Calculated properties

r2SCAN+rVV10 run on (101) surface of α-cristobalite SiO2 with 4.9 Q³ silanols/nm², band of the antisymmetric B-O stretch of OH bonded to B (one mode per cell) at the reacting site before the step B-O-H* + HfCl4 → B-O-HfCl3* + HCl (earlier: BCl3 binds at O-H and loses Cl as HCl, then H2O replaces the grafted group's Cl with OH, releasing HCl (twice)), in-plane cell area of 1.6 nm² finished: bond length averaged over the stretching bonds = 1.371 Å, longitudinal Cartesian force constant between the bonded atoms = 28.7 eV/Å²